| compound | system | method | remark | result |
|---|---|---|---|---|
| reaction SiN(CH3)2* + H* → HN(CH3)2* + Si* on Si-terminated TiSi(210) (axes b < c < a) | - | rev-vdW-DF2 | the saddle is only one stage's, and another may be higher; DFT didn't follow the whole path | TS N···Si distance (bond cleavage) 1.98 Å; N-H bond length in the transition state (forming bond) 1.29 Å; magnitude of the TS imaginary frequency with the slab atoms held fixed 894 cm⁻¹; net adsorbate charge at the transition state from Bader analysis -0.20 e; ZPE difference between transition state and initial state -0.02 eV |
| surface reaction SiI₂N(C(CH₃)(NCH(CH₃)₂))(CH(CH₃)₂)(ads) → iPr-AMD(ads) + SiI₂(ads) on δ-Ni₂Si(100) with Ni termination (lattice parameters b < a < c) | iPr-amd: N,N'-diisopropylacetamidinate | rev-vdW-DF2 | - | TS N···Si distance (bond cleavage) 2.44 Å; magnitude of the TS imaginary frequency with the slab atoms held fixed 91 cm⁻¹; net adsorbate charge at the transition state from Bader analysis -0.21 e; ZPE difference between transition state and initial state -0.01 eV |